AlB2-type UB$_{2}$ was studied in PBEsol, where its f-electron excitation energy to the unoccupied bands in the Hubbard-I approximation equals 3.1 eV.
Bi$_{2}$EuLi$_{3}$ [P-3m1, trigonal] was studied in PBEsol, where its f-electron excitation energy to the unoccupied bands in the Hubbard-I approximation equals 0.6 eV.